| Formula | Symmetry | Functional | Result |
|---|---|---|---|
| tetragonal Ta₂CoZn | P4/mmm, No. 123 | DFT (LDA) | density of states within about 0.2 eV of the Fermi level 0.779 states/eV per atom; mean Fermi velocity 3.267 10⁵ m/s |
| tetragonal Nb₄CrCuB₄ | P4/m, No. 83 | r2SCAN+rVV10 | density of states within about 0.2 eV of the Fermi level 0.228 states/eV per atom |